DFT results

InTe(100) [Fm3̄m]/GaF₃(112̄0) [R3̄c] junction by r2SCAN+rVV10 → smallest cross-interface atomic separation 2.27 angstrom, interface dipole barrier -1.98 eV
Mo₂N(100) [I4₁/amd]/MgTe(101̄0) [P6₃mc] junction by r2SCAN+rVV10 → smallest cross-interface atomic separation 2.13 angstrom, interface dipole barrier -0.281 eV
Fm-3m Au(111) on P-3m1 CaO2H2(0001) by r2SCAN+rVV10 → smallest cross-interface atomic separation 2.35 angstrom, interface dipole barrier 0.924 eV
TiB₂(101̄2) [P6/mmm]/Ca₄Al₆O₁₃(100) [I4̄3m] junction by r2SCAN+rVV10 → smallest cross-interface atomic separation 2.07 angstrom, interface dipole barrier 2.33 eV
P41212 Ti5Si4(100) on P42/mnm TiO2(110) by r2SCAN+rVV10 → smallest cross-interface atomic separation 1.98 angstrom, interface dipole barrier -1.22 eV
Co₂FeAl(110) [Fm3̄m]/Sr₂Ta₂O₇(010) [Cmcm] junction by r2SCAN+rVV10 → smallest cross-interface atomic separation 1.96 angstrom, interface dipole barrier 1.61 eV
Ga(111) [Cmce]/BeS(110) [F4̄3m] junction by r2SCAN+rVV10 → smallest cross-interface atomic separation 2.33 angstrom, interface dipole barrier -0.0536 eV
LaRu₂(100) [Fd3̄m]/LiCl(100) [Fm3̄m] junction by r2SCAN+rVV10 → smallest cross-interface atomic separation 2.64 angstrom, interface dipole barrier -0.534 eV
Al(100) [Fm3̄m]/MgS(100) [Fm3̄m] junction by r2SCAN+rVV10 → smallest cross-interface atomic separation 2.52 angstrom, interface dipole barrier 0.405 eV
HfC(100) [Fm3̄m]/BN(0001) [P6₃/mmc] junction by r2SCAN+rVV10 → smallest cross-interface atomic separation 3.53 angstrom, interface dipole barrier 0.488 eV
Im-3m Fe(110) on C2/m Sc2Si2O7(010) by r2SCAN+rVV10 → smallest cross-interface atomic separation 2.03 angstrom, interface dipole barrier 1.95 eV
Pm-3m VTc(100) on R-3m CuCrO2(1-102) by r2SCAN+rVV10 → smallest cross-interface atomic separation 1.89 angstrom, interface dipole barrier 0.597 eV
P6/mmm TaB2(0001) on P63mc AlN(11-20), fit 3 by r2SCAN+rVV10 → smallest cross-interface atomic separation 2.21 angstrom, interface dipole barrier 1.52 eV
R-3c AlF3(10-14) on P41212 SiO2(100), fit 2 by r2SCAN+rVV10 → smallest cross-interface atomic separation 1.65 angstrom
Nb₂AlC(0001) [P6₃/mmc]/GaF₃(011̄2) [R3̄c] junction by r2SCAN+rVV10 → smallest cross-interface atomic separation 2.10 angstrom, interface dipole barrier -1.78 eV
P213 PtAl(111) on F-43m BAs(111)B, fit 3 by r2SCAN+rVV10 → smallest cross-interface atomic separation 2.14 angstrom
Cu(100) [Fm3̄m]/Si₂N₂O(110) [Cmc2₁] junction by r2SCAN+rVV10 → smallest cross-interface atomic separation 2.02 angstrom, interface dipole barrier -0.563 eV
Fm-3m Al(111) on R3m ZrCl2(0001) by r2SCAN+rVV10 → smallest cross-interface atomic separation 3.55 angstrom, interface dipole barrier 0.196 eV
TaSb₂(001) [C2/m]/HfO₂(111̄) [P2₁/c] junction by r2SCAN+rVV10 → smallest cross-interface atomic separation 2.09 angstrom, interface dipole barrier -0.0563 eV
Fm-3m Au(111) on Fm-3m CeO2(111) by r2SCAN+rVV10 → smallest cross-interface atomic separation 2.43 angstrom, interface dipole barrier 0.715 eV
RuAl(110) [Pm3̄m]/CdS(110) [F4̄3m] junction by r2SCAN+rVV10 → smallest cross-interface atomic separation 2.34 angstrom, interface dipole barrier 0.303 eV
Pbcn V2C(111) on P21/c HfO2(11-1) by r2SCAN+rVV10 → smallest cross-interface atomic separation 1.81 angstrom, interface dipole barrier -0.0414 eV
Fd-3m TiW(100) [bcc (100)] on R-3m CdCl2(0001), fit 2 by r2SCAN+rVV10 → smallest cross-interface atomic separation 2.37 angstrom, interface dipole barrier -1.23 eV
Sc₂O₂S(0001) [P6₃/mmc]/C(100) [Fd3̄m] junction by r2SCAN+rVV10 → smallest cross-interface atomic separation 1.43 angstrom